Computed values

| Formula | Space group | System | Functional | Remark | Result |
|---|---|---|---|---|---|
| gas-phase dissociative ionization e⁻ + Zn(acac)2 → Zn(acac)⁺ + acac + 2 e⁻ | - | acac: acetylacetonato | r2SCAN-D4//ωB97X-D3(BJ) | not checked against measurements | thermochemical threshold at 0 K 11.12 eV |
| Al2Lu | #227 | aluminum self-interstitial, two Al atoms sharing one Al site, pair axis roughly ∥ ⟨10-1⟩ | PBEsol + dilute-defect thermodynamics | not checked against measurements | E_f^eff (300 °C, stoichiometric) 3.96 eV; apparent defect formation energy at 300 °C, 0.2 at.% excess Al 3.46 eV; apparent defect formation energy at 300 °C, 0.2 at.% excess Lu 4.46 eV |
| InGaZnO4 with an amorphous structure | - | O atom (bonded to 2 Ga and 2 Zn; 2.44 Å from the defect) at an O vacancy (charge 0; the missing O was bonded to 1 In, 1 Ga and 2 Zn; nearest metals Ga at 1.8 Å, In at 2.3 Å, Zn at 2.5 Å, Zn at 2.5 Å and Zn at 3.2 Å) | LAK on r2SCAN geometries | such values missed their lab check; a learned potential made the glass | ¹⁷O quadrupolar coupling constant C_Q 2.93 MHz |
| hydrogen-terminated Si-face 4H-SiC(0001) surface (one H on each surface Si) | - | band of the bend of SiH bonded to three C (10 modes per cell) at the reacting site before the step Si-H* + HfCl4 → Si-HfCl3* + HCl, A_cell = 1.0 nm² | DFT-PBEsol | not checked against measurements; rough, from few k-points | integrated IR absorption intensity per cell, summed over both in-plane polarisations 3300 km/mol |
| H2O2 oxidation of the Ge–Ge linkage of Ge(GeH3)2F-GeH3 (a molecular model of germanium) in water | - | extra explicit H2O: 3, etchant: 1 mol/L, reaction type: multistep oxidation | ωB97M-V/SMD//B3LYP-D4 | this method missed its lab check; ωB97M-V's barriers for Ge and SiGe are far above those from measured etch rates | Gibbs free energy barrier at 25 °C (largest rise from the reactants or any preceding minimum) 133.7 kJ/mol; decadic logarithm of the Eyring–Polanyi rate per bond in s⁻¹ at 25 °C with etchant at 1 mol dm⁻³ -10.6; log10 of the dilute-limit bimolecular TST rate constant per bond in M⁻¹ s⁻¹ at 25 °C -10.6 |
| Zn segregant at the coincidence interface between Cu(111) and β-Si3N4(0001) | - | A = 0.50 nm² per solute, coincidence lattice of 9:1 surface meshes, azimuthal rotation 0°, Si3N4 strained by -0.3% and -0.3% | DFT (r2SCAN) | not checked against measurements; an idealized interface, with no sites tried inside the Si3N4 | solute binding energy at the most stable site relative to a substitutional site in bulk Cu, negative if bound -0.11 eV |
| amorphous HfO2 film surface with an areal OH density of 6.7/nm² | - | reaction O-H* + HfCp2Cl2 → O-Hf(C5H5)Cl2* + CpH (HfCp2Cl2 = dichlorobis(cyclopentadienyl)hafnium) at a full inhibitor layer of bis(dimethylamino)dimethylsilane (bound by SiMe2(NMe2)2 + H* → SiC4H12N* + C2H7N; 1.7 per nm²), slab cell with a surface area of 1.19 nm² | rev-vdW-DF2//r2SCAN+rVV10 | not checked against measurements; includes a rearrangement of the surface; one patch of a glass that a learned potential made | reaction energy to the adsorbed products, relative to the separated reactants -0.40 eV; net reaction energy with reactants and products at infinite separation 0.06 eV |
| isolated neutral V–Fe atom pair | - | lowest electronic state found, head-on collision, vs. center-of-mass energy | scalar-relativistic ωB97M-V | not checked against measurements | turning-point distance for a collision energy of 1000 eV 0.509 Å; turning-point distance for a collision energy of 3000 eV 0.3453 Å |
| CH3N(CH)CHCN(CH3)CH3 on Co(0001) | - | - | optB88-vdW//rev-vdW-DF2 | the same calculation in rev-vdW-DF2 missed its lab check | E_form (ref. CH4(g), NH3(g), H2(g)) 6.01 eV |
| a free-standing (110) film of 6 cation layers cut from α-PbO2-type (Pbcn) TiO2 | - | indexed on a 4.5 × 5.5 × 4.9 Å cell, bare | r2SCAN on r2SCAN+rVV10 geometries | not checked against measurements; these methods wrongly put other TiO2 phases below rutile | energy above the bulk P42/mnm rutile phase 195.2 meV per cation; parent-crystal energy referenced to the bulk P42/mnm rutile phase -19.5 meV per cation |
| gaseous MoCl4(NCMe)2 | - | name: bis(acetonitrile)tetrachloromolybdenum | binary-encounter-Bethe (BEB) theory on Hartree-Fock orbitals with an ωB97M-V threshold | not checked against measurements; its ionization threshold is unsure; Hartree-Fock's electronic state may differ from DFT's | maximum total ionisation cross section by electron impact 29.8 Å²; electron energy at the ionization cross section maximum 72 eV |
| Sb-doped 4H-SiC (P6₃mc, 1.3×10²¹ cm⁻³, 2.78% of C sites substituted) | - | charge-neutral periodic doping, hexagonal site bonded to 4 silicon atoms, cell fixed to the undoped r2SCAN lattice, dopant site symmetry 3m, no spin-orbit interaction | LAK on r2SCAN geometries | the same calculation in HSE06 missed its lab check; another form is close in energy, and other methods may prefer it; the mass is rough, as the band is strongly mixed | optical (conductivity) effective mass of electrons 0.474 m_e; unscreened free-carrier plasma energy 1.98 eV |
| silicon dangling bond with three silicon neighbors after chlorine addition, close to the interface of HfO2 with Si(001) | - | distance from interface 1 0.6 Å, within Si, upper (001) face adjoining HfO2 | hybrid DFT (HSE06) | one site in one model | total spin moment in charge state 0 0.00 μ_B; shortest bond length of the Cl atom, to Si, charge state 0 2.082 Å; IAO charge on the chlorine atom (q = 0) -0.24 e |
| process e⁻ + La(OH)3 → La(OH)2⁻ + OH (DEA, gas phase) | - | - | r2SCAN-D4//ωB97X-D3(BJ) | not checked against measurements | thermochemical threshold at 0 K 4.63 eV |
| substitutional H on an O site in amorphous indium zinc oxide (In/Zn = 1/3) | - | defect charge +1, three Zn–H bonds of 1.75, 1.78 and 2.18 Å, nearest O at 2.90 Å from H | DFT (r2SCAN) | a learned potential made the glass; this method's wavenumbers just missed their lab check | largest harmonic wavenumber of the hydrogen vibrations 1250 cm-1; Bader atomic charge of H -0.47 e |
| unimolecular gas-phase decomposition of BH2(OH2) to BH2 + H2O | - | - | r2SCAN-D4//ωB97X-D3(BJ) | not checked against measurements; the neutral has a lower form | BDE(0 K) 0.66 eV |
| gas-phase EI fragmentation pathway C2F3 + e⁻ → C2F2 + F⁺ + 2e⁻ | - | parent molecule: trifluorovinyl radical | r2SCAN-D4//ωB97X-D3(BJ) | not checked against measurements | thermochemical threshold at 0 K 21.09 eV |
| amorphous Al2O3 between TiN(001) electrodes with 5.2 more O per nm² | - | O atom (bonded to 2 Al at 1.78 to 1.80 Å and 1 Ti at 2.03 Å; 3.0 Å from the defect's centre; 2.1 Å into the amorphous Al2O3 from the electrode's outer plane) at an N vacancy (in the electrode's outer plane) in a stack | LAK ΔSCF on r2SCAN geometries | atoms' shifts narrowly missed their lab check; one small model of the interface; the stack has a lower, rebuilt form; includes a wider rearrangement of the stack; atoms move off their sites | change in the same atom's O 1s binding energy on introducing the defect 1.67 eV |
| Si(OEt)4 adsorbed on TiN(111), with a full layer of O in the places of the next N | - | molecular adsorption, coverage 0.68 nm⁻² | vdW-DF2 | an idealized termination; a bond of the surface opens | shortest interfacial O-Ti bond, adsorbate O to substrate Ti 2.19 Å |
| the reaction BH3* → BH2* + H* on Rh(111) precovered with 23.8 B per nm² | - | 1.01 nm² cell | optB88-vdW//rev-vdW-DF2 | not checked against measurements; the surface itself rearranges; the layer rearranges into a lower form than its reference; an adsorbed state may be short-lived; the layer has a lower arrangement that the search missed | ΔE_r (each adsorbed species calculated separately) 0.07 eV |
| gaseous HfCl3(NC4H8)⁺ | - | doublet, cation of: trichloro(pyrrolidino)hafnium | ωB97X-D3(BJ) | - | Hf–Cl distance (center to ligand) 2.291 Å; Hf–N interatomic distance 2.183 Å; smallest angle subtended at hafnium by two bonded chlorine atoms 115 °; maximum Cl-Hf-Cl angle 116 °; Cl-Hf-N bond angle (min.) 102 °; ∠(Cl–Hf–N)_max 104 ° |
| pristine Ir(111) | - | C atom (in C6H14NSi; bonded to H, N and 2 C; one of 2 alike) of reacted SiH3(NiPr2) (split into C6H14NSi (on Ir) and 3 × H (on Ir)), 0.98 nm⁻² coverage | RPBE ΔSCF on r2SCAN+rVV10 geometries | its lab check passed, but had no case like this; other products may be lower; the hole is probably overscreened in this small cell; a charge-transfer final state, so the main line may lie higher | C 1s core-level binding energy relative to E_F (calibrated against one experimental peak) 285.89 eV |
| ZrO2 | Pca21 | Rh on Zr's site | DD-RSH-CAM | - | nearest-neighbour Rh–O distance, charge state -3 1.99 Å; off-center displacement of Rh (charge state -3) 0.98 Å |
| unimolecular gas-phase decomposition of AlCl2(PH3) to AlCl2 + PH3 | - | - | ωB97M-V//ωB97X-D3(BJ) | not checked against measurements | BDE(0 K) 0.46 eV |
| [Cu(C2H4N4)(OH)] in water | - | linear, singlet, ligand bound by 1 ring N, protonated at ring N; ligand, in any protonation state: 3-amino-1,2,4-triazole | B3LYP-D4/C-PCM with no outer waters | - | N–H bond length for the most positively charged H 1.018 Å; vibrational zero-point energy 236.4 kJ/mol; CN_Cu 2 |
| gaseous tris(acetylacetonato)gallium (Ga(acac)3) | - | Ga atom (bonded to 6 O), in the isolated-molecule limit | r2SCAN ΔSCF on r2SCAN+rVV10 geometries | its lab check passed, but lacked some of these elements | chemical shift of the Ga 2p3/2 binding energy referenced to Ga bonded to 3 C in trimethylgallium (TMG) vapor -0.62 eV; initial-state part of the Ga 2p3/2 shift (relative to Ga bonded to 3 C in gaseous GaMe3) -1.01 eV; final-state (screening) part of the Ga 2p3/2 shift (relative to Ga bonded to 3 C in gaseous GaMe3) 0.39 eV |
| GaF3(01-12) with one added GaF3 unit | - | reaction Ga* + 3 F* + CH4(g) → GaF2(CH3)(g) + HF(g) at the added Ga atom (originally bonded to 6 F), 2.01 nm² cell | r2SCAN+rVV10 | this method missed its lab check on which materials etch | ΔE_rxn per atom removed (overall reaction) 3.55 eV |
| amorphous In-Ga-Zn oxide (In:Ga:Zn = 2:1:3) | - | O atom (bonded to 1 In, 1 Ga and 2 Zn; 3.47 Å from the defect) at interstitial H (charge +1; as a hydroxyl; nearest metals In at 2.3 Å, Zn at 2.5 Å, In at 2.6 Å, Zn at 3.0 Å and In at 3.1 Å) | HSE06 on r2SCAN geometries | such values missed their lab check; a learned potential made the glass | ¹⁷O quadrupolar coupling constant C_Q -0.98 MHz |
| a-InGaO (In:Ga = 1:5) | - | O atom (bonded to 1 In and 2 Ga; 3.73 Å from the defect) at interstitial H (charge -1; as H on metal; nearest metals Ga at 1.5 Å, Ga at 2.8 Å, Ga at 3.1 Å, Ga at 3.3 Å and In at 3.4 Å) | LAK on r2SCAN geometries | such values missed their lab check; a learned potential made the glass; usually not the lowest form at this charge | ¹⁷O quadrupolar coupling constant C_Q 5.88 MHz |
| zinc(II) sulfide | #216 | intrinsic stacking fault (ISF) on (111), biaxially stretched by 2% in the plane, recurring with a period of 52 Å | DFT (r2SCAN) | not checked against measurements | calculated E_g without the fault 2.463 eV |
| tetragonal (P42/nmc) ZrO2 with V on 12.5% of the cation sites and compensating vacancies on 3.12% of the cation sites | - | stress-free, one quasi-random Zr27V4O64 cell | r2SCAN+rVV10 | the tetragonal cell is distorted, and is tetragonal only on average | unit-cell volume per cation site 33.76 Å^3 |
| reaction SnH2(thf)(g) + e⁻ → SnH(thf)⁻(g, loosely bound fragments) + H(g) | - | thf: tetrahydrofuran | CCSD(T)//ωB97X-D3(BJ) | not checked against measurements | thermochemical threshold at 0 K 1.86 eV |